PBEsol predicts that a Sb_Se center (site 3 of 5) in ordered Cd₀.₂Zn₀.₈Se (R3m, #160) (20% Sb doping) (remark: doubtful) has a net spin moment of the cell of 0.277 μB and a largest spin moment on one atom of 0.099 μB. PBEsol gives a Va_Al× center in Na₃AlP₂ (C2/c, #15) (24 atoms/cell) a net spin moment of the cell of 2.999 μB and a largest spin moment on one atom of 0.218 μB. LAK gives a N_O center in ordered Ba₀.₅Sr₀.₅Ti₀.₅Zr₀.₅O₃ (F4̄3m, #216) (16.7% N doping) a net spin moment of the cell of 1 μB and a largest spin moment on one atom of 0.569 μB. PBEsol gives a Va_Ba× center in cubic double perovskite barium zinc tungstate (40 atoms/cell) (remark: doubtful: the moment doesn't fit the electron count, so bands are partly filled on this k-mesh) a net spin moment of the cell of 1.462 μB and a largest spin moment on one atom of 0.068 μB. PBEsol gives a Pb_Li center in lithium metavanadate (LiVO₃) (R3̄, #148) (12.5% Pb doping) a net spin moment of the cell of 0.999 μB and a largest spin moment on one atom of 0.555 μB. PBE predicts that a Cl_Se center in a sheet of BiSbSeTe₂ (1 out of 4) (remark: doubtful) has a net spin moment of the cell of 0.274 μB and a largest spin moment on one atom of 0.018 μB. r2SCAN+D3(BJ) predicts that a Va_H× center in Mg₂H₂O₃ (P3̄m1, #164) (28 atoms/cell) has a net spin moment of the cell of 0.999 μB and a largest spin moment on one atom of 0.628 μB. PBEsol gives Rb substituting for Ba in Ba2TiPbO6 (Fm-3m) (1 in 6) (remark: doubtful) a net spin moment of the cell of 0.285 μB and a largest spin moment on one atom of 0.021 μB.